When the (001) B1 plutonium monoantimonide surface (slab thickness = 9.2 Å) is calculated with PBEsol+SOC, the WF is 3.89 eV.
When the (110) NbRuCu surface (No. 107) (slab thickness = 4.6 Å) is calculated with r2SCAN+D3(BJ)-ATM, the WF is 4.66 eV.
We ran HSE03 on the (10-10) TiMo2 surface (No. 164) (slab thickness = 7.6 Å) and found that its WF is 3.93 eV.
We ran r2SCAN+rVV10 on the (111) Co6BSn2 surface (No. 225) (slab thickness = 17.2 Å) and found that its WF is 4.44 eV.